We ran r2SCAN+U on Na2MnO2 (C2/c) and found that its enthalpy of formation is -1.68 eV/atom. When orthorhombic PtSnSe (Pca2$_1$, #29) is calculated with DFT-r2SCAN, the avg. Bader charge (Pt) is -0.59 e, the avg. Bader charge (Sn) is 1.00 e and the avg. Bader charge (Se) is -0.41 e. We ran DFT-r2SCAN on tetragonal Ba$_2$Ni$_4$Ga$_3$Sn (P$\bar{4}$m2, #115) and found that its wavelength of the dip in R(λ) is 450 nm and its reflectivity at the bottom of the spectral dip is 43 %. When Ni(O2)2F2 (Pca21) is calculated with r2SCAN+rVV10, the shear modulus μ is 7.7 GPa, the elastic modulus (E) is 19.9 GPa, the Poisson's ratio is 0.29, the ρ is 2.99 g/cm³, the bulk modulus is 13.9 GPa and the A$_U$ is 1.3. We ran r2SCAN+U on triclinic ThU$_8$O$_{18}$ (P$\bar{1}$, #2) and found that its distance to the convex hull is 11 meV per atom and its ρ is 10.77 g/cm³. We ran DFT-r2SCAN on orthorhombic YZn$_3$Ga$_2$ (Immm, #71) and found that its enthalpy of formation is -0.35 eV/atom. When Cs2TlLaO4 (I-4) is calculated with r2SCAN+rVV10 shifted to the HSE06 gap, the direct optical absorption onset E$_{onset}$ at 1 μm⁻¹ is 3.95 eV, the calculated E$_{onset}$ − E$_g$ is 0.65 eV, the direct optical absorption onset E$_{onset}$ at 10 μm⁻¹ is 4.28 eV, the direct-transition absorption coefficient α(589 nm) is 0.00 per μm and the photovoltaic efficiency limit of a 0.5 μm film from direct optical transitions is 0.1 %. We ran DFT-HSE06 on cubic Ti$_3$ON$_3$ (I$\bar{4}$3m, #217) and found that its calculated band gap is 0.00 eV. When trigonal SrPtGeO$_6$ (P$\bar{3}$1c, #163) is calculated with r2SCAN shifted to the HSE06 gap, the calculated E$_{onset}$ − E$_g$ is 0.00 eV, the direct optical absorption onset E$_{onset}$ at 10 μm⁻¹ is 0.50 eV, the direct-transition absorption coefficient α(589 nm) is 16 per μm and the photovoltaic efficiency limit of a 0.5 μm film from direct optical transitions is 12.0 %. When orthorhombic ScPdCu (Cmcm, #63) is calculated with DFT-r2SCAN, the shear modulus μ is 36.3 GPa, the elastic modulus (E) is 99.1 GPa, the Poisson's ratio is 0.37, the ρ is 7.30 g/cm³, the bulk modulus is 122 GPa and the A$_U$ is 0.36. We ran DFT-r2SCAN on orthorhombic Y$_2$ScAl$_2$ (Immm, #71) and found that its hyperbolic spectral bandwidth Δ(ħω) is 0.00 eV and its interband ε$_2$ averaged over 800–2500 nm is 34. When rhombohedral Nb$_3$Fe$_8$Ir (R3m, #160) is calculated with DFT-r2SCAN, the modulus of the Ir atomic spin moment with SO coupling is 0.56 Bohr magnetons and the net spin moment μ$_S$ from a spin-orbit calculation is 17.91 μB per formula unit. We ran DFT-r2SCAN on Ca5Ge2P6 (Pbam) and found that its bulk modulus divided by modulus of rigidity is 1.63, its longitudinal sound velocity v$_L$ is 5.78 km/s, its v$_t$ is 3.35 km/s, its mean acoustic wave velocity is 3.72 km/s, its Debye temperature θ$_D$ is 393 K and its minimum lattice thermal conductivity κ$_{min}$ is 0.87 W/mK. When Pd8Si2Se (C2/m) is calculated with DFT-r2SCAN, the nearest-neighbour Pd–Si distance is 2.36 angstrom and the nearest-neighbour Pd–Se distance is 2.58 angstrom. We ran DFT-r2SCAN on Li4PtTiO6 (C2) and found that its E$_{coh}$ (SOC) is 4.94 eV/atom. We ran DFT-r2SCAN on orthorhombic Y$_2$Pd$_3$Ga$_4$ (Cmce, #64) and found that its principal EFG component V$_{zz}$ at the Y site is -5.48 ×10²¹ V/m² and its Y-site field-gradient asymmetry parameter is 0.69.